compound	symmetry	system	method	result
MnCoSi4	P4/mmm	-	r2SCAN	total magnetic moment per atom 0.00 μB/atom
KSiTe2	P-421c	-	r²SCAN+rVV10	modulus of rigidity (G) 5 GPa; Young's modulus E 13 GPa
Sr4La12Ni16Sn29Sb3	Cmm2	-	r2SCAN	E_f -0.67 eV per atom
AgBiTe2	R-3m	-	r²SCAN+rVV10	total magnetic moment per atom 0.00 μB/atom
MgWO4·H2O	P21/c	-	HSE06	theoretical energy band gap 6.39 eV
MgNiIrIn	F-43m	-	PBEsol	E_f -0.21 eV per atom
(101)-oriented BaPtAu2Ga4 surface	P4/mmm	-	PBEsol	work function φ 3.08 eV
TlAgMg3Te5	P1	(32-2) surface	r²SCAN+rVV10	surface energy 0.42 J/m^2